{"formula": "Ac4N2Te2Se", "sg": "C2/m", "xc": "r2SCAN+rVV10 shifted to the HSE06 gap", "refractive index along the c axis at 589 nm": 2.86, "refractive index along a* (λ = 589 nm)": 2.94, "refractive index n along [010] at λ = 589 nm": 3.12}
{"formula": "orthorhombic AgAl₁₁O₁₇", "sg": "Ama2, orthorhombic", "xc": "r2SCAN shifted to the HSE06 gap", "refractive index along the a axis at 589 nm": 1.67, "refractive index n along [010] at λ = 589 nm": 1.66, "refractive index along the c axis at 589 nm": 1.66}